First-principles data

Pt2NiTe6 [No. 162] by DFT (r2SCAN) → theoretical density 8.951 g/cm3, ⟨dNN⟩ 2.633 Å, lattice parameter a 6.910 Å, unit cell dimension c 5.448 Å, average distance from Pt to its 6 nearest neighbors 2.695 Å
Cd4PdPtCu6 [No. 166] by DFT (r2SCAN) → theoretical density 10.31 g/cm3, ⟨dNN⟩ 2.628 Å, lattice parameter a 4.919 Å, unit cell dimension c 26.10 Å, average distance from Cd to its 16 nearest neighbors 2.999 Å
In4SbAs3Sn4S4 [R3m] by DFT (r2SCAN) → theoretical density 5.164 g/cm3, ⟨dNN⟩ 2.660 Å, lattice parameter a 9.389 Å, unit cell dimension c 17.80 Å, average distance from Sb to its 4 nearest neighbors 2.878 Å, average distance from As to its 4 nearest neighbors 2.749 Å
PtCoNiCuRu4 [No. 107] by DFT-PBEsol → theoretical density 12.83 g/cm3, ⟨dNN⟩ 2.567 Å, lattice parameter a 3.706 Å, unit cell dimension c 29.42 Å, average distance from Ni to its 12 nearest neighbors 2.572 Å, average distance from Co to its 12 nearest neighbors 2.572 Å